Formula; Space group; Method; Result; observed
HT-clinoenstatite magnesium metasilicate; -; r²SCAN; "volumetric mass density 3.10 g/cm3; formation energy with respect to competing phases 7 meV per atom; cohesive energy per atom 6.04 eV/atom"; MgSiO3 (phase not stated): density 3.192 g/cm³ (298 K, monoclinic crystals)
hexagonal RbTa2AsS2; P6_3/mmc, hexagonal; r²SCAN+rVV10; "volumetric mass density 8.34 g/cm3; N(EF) 0.15 per eV per atom"; -
gamma-TiCu; P4/nmm, tetragonal; GGA-PBE; "volumetric mass density 6.41 g/cm3; formation energy with respect to competing phases -11 meV per atom; cohesive energy per atom 4.55 eV/atom; N(EF) 0.63 per eV per atom"; TiCu (amorphous): density 6.25 g/cm³
monoclinic ZnB2S4; P2_1, monoclinic; r²SCAN; "volumetric mass density 3.22 g/cm3; formation energy with respect to competing phases 97 meV per atom; cohesive energy per atom 4.20 eV/atom"; -
tetragonal BaBe4Si3; P4/mmm, tetragonal; r²SCAN; "volumetric mass density 3.21 g/cm3; formation energy with respect to competing phases 232 meV per atom; cohesive energy per atom 3.84 eV/atom; N(EF) 0.32 per eV per atom"; -
trigonal HfCdB; P-3m1, trigonal; r²SCAN; "volumetric mass density 10.64 g/cm3; formation energy with respect to competing phases 6 meV per atom; cohesive energy per atom 5.10 eV/atom; N(EF) 0.22 per eV per atom"; -
tetragonal Sr2ZnN2; I4/mmm, tetragonal; r²SCAN+rVV10; "volumetric mass density 4.76 g/cm3; formation energy with respect to competing phases -149 meV per atom; cohesive energy per atom 3.80 eV/atom"; -
tetragonal PuZrSb; I4/mmm, tetragonal; r²SCAN+rVV10; "volumetric mass density 9.68 g/cm3; formation energy with respect to competing phases 44 meV per atom; cohesive energy per atom 4.90 eV/atom; N(EF) 0.93 per eV per atom"; -
LaSmThAl6; P6mm; r²SCAN; "volumetric mass density 5.24 g/cm3; formation energy with respect to competing phases 33 meV per atom; N(EF) 0.47 per eV per atom"; -
rhombohedral Ti2Ta2Al2C5; R-3m, rhombohedral; r²SCAN; "volumetric mass density 7.61 g/cm3; cohesive energy per atom 7.05 eV/atom; N(EF) 0.222 per eV per atom"; -
tetragonal Nd8HgS9F8; I4/mmm, tetragonal; r²SCAN; "volumetric mass density 6.24 g/cm3; N(EF) 0.018 per eV per atom"; -
Lu3InTe5; P21/m; r²SCAN+rVV10; "volumetric mass density 7.26 g/cm3; formation energy with respect to competing phases 34 meV per atom; cohesive energy per atom 4.52 eV/atom"; -
Mg4Te3Se; P-4m2; r²SCAN+rVV10; "volumetric mass density 3.70 g/cm3; formation energy with respect to competing phases 19 meV per atom; cohesive energy per atom 3.31 eV/atom"; -
tetragonal BaZnBr4; I4_1/a, tetragonal; r²SCAN+rVV10; "volumetric mass density 4.51 g/cm3; formation energy with respect to competing phases 18 meV per atom; cohesive energy per atom 3.41 eV/atom"; -
monoclinic ScNbN2Br2; P2/c, monoclinic; r²SCAN+rVV10; "volumetric mass density 4.47 g/cm3; formation energy with respect to competing phases 31 meV per atom; cohesive energy per atom 5.54 eV/atom"; -
tetragonal ThGeSe; P4/nmm, tetragonal; r²SCAN+rVV10; "volumetric mass density 8.81 g/cm3; cohesive energy per atom 5.82 eV/atom; N(EF) 0.179 per eV per atom"; density 8.75 g/cm³ (experimental density)
monoclinic PoOBr2; P2_1/m, monoclinic; r²SCAN+rVV10; "volumetric mass density 5.83 g/cm3; formation energy with respect to competing phases -34 meV per atom; cohesive energy per atom 2.85 eV/atom"; -
CuBe2O2F; P63/mmc; r²SCAN; "volumetric mass density 4.37 g/cm3; formation energy with respect to competing phases 24 meV per atom; cohesive energy per atom 5.48 eV/atom"; -
orthorhombic CsRhPbSn3; Fmm2, orthorhombic; GGA-PBE; "volumetric mass density 6.60 g/cm3; formation energy with respect to competing phases 42 meV per atom; cohesive energy per atom 3.42 eV/atom; N(EF) 0.24 per eV per atom"; -
rhombohedral ferric bromide (FeBr3); R-3, rhombohedral; r²SCAN+rVV10; "volumetric mass density 4.53 g/cm3; formation energy with respect to competing phases -47 meV per atom; cohesive energy per atom 3.02 eV/atom"; density 4.5 g/cm³ (hexagonal), cohesive energy 2.64 eV per atom (heats of formation)
trigonal ordered Ga0.75Al0.25Se; P3m1, trigonal; r²SCAN+rVV10; "volumetric mass density 4.66 g/cm3; formation energy with respect to competing phases 15 meV per atom; cohesive energy per atom 3.67 eV/atom"; -
KNa2AuO2; Pnnm; r²SCAN; "volumetric mass density 4.86 g/cm3; formation energy with respect to competing phases -22 meV per atom; cohesive energy per atom 3.23 eV/atom"; -
monoclinic TlSbO2; P2/c, monoclinic; r²SCAN+rVV10; "volumetric mass density 7.59 g/cm3; formation energy with respect to competing phases -13 meV per atom; cohesive energy per atom 3.93 eV/atom"; -
full-Heusler ScPd2Pb; -; r²SCAN+rVV10; "volumetric mass density 10.71 g/cm3; formation energy with respect to competing phases -3 meV per atom; cohesive energy per atom 4.76 eV/atom; N(EF) 0.44 per eV per atom"; -